Simulation summary

r2SCAN+U+rVV10 shifted to the HSE06 gap gives C14H26CoO20S2 (P-1) a direct optical absorption onset E_onset at 1 μm⁻¹ of 3.87 eV, a calculated onset–gap separation (E_onset − E_gap) of 0.28 eV, a direct optical absorption onset E_onset at 10 μm⁻¹ of 4.22 eV, a direct absorption coefficient at 589 nm of 0.00 per μm and an ideal solar conversion efficiency of a 0.5 micron thick PV cell without phonon-assisted absorption of 0.1 %.

r2SCAN+rVV10 shifted to the HSE06 gap gives C28H22Cd3O20P4 (P-1) a direct optical absorption onset E_onset at 1 μm⁻¹ of 4.49 eV, a calculated onset–gap separation (E_onset − E_gap) of 0.00 eV, a direct optical absorption onset E_onset at 10 μm⁻¹ of 4.59 eV, a direct absorption coefficient at 589 nm of 0.00 per μm and an ideal solar conversion efficiency of a 0.5 micron thick PV cell without phonon-assisted absorption of 0.0 %.